* PdRh5 (space group P-3m1): N12 volume 13.9 Å3/atom
* Sn3C6Si5 (space group R3m): OFR2 (remark: doubtful: it includes the strain energy of another functional's geometry) formation energy 0.72 eV atom⁻¹